[harmonic transition-state theory on RPBE//rev-vdW-DF2] H2* → 2 H* on H-precovered Mo(110) (8.0 H/nm²), A = 1.12 nm² (remark: it may split as it lands): log10 of the forward rate constant in s⁻¹ at 200 °C = 13.0, log10 of the forward rate constant in s⁻¹ at 300 °C = 13.1, log10 of the forward rate constant in s⁻¹ at 400 °C = 13.1
[ωB97X-D3(BJ)] gaseous ReO2F3⁺, doublet, cation of: trifluorodioxorhenium: zero-point vibrational energy (ZPVE) = 0.373 eV, lowest normal-mode frequency (harmonic) = 141 cm^-1, maximum harmonic vibrational wavenumber = 1178 cm^-1